First-principles data

BiSbTe3 [P2/m, No. 10], substitutional silver impurity at the antimony site (Ag(Sb)), an ordered alloy | DD-RSH-CAM | minimum Ag–Te interatomic distance in charge state -2 2.78 Å | Ag off-site displacement, q = -2 0.98 Å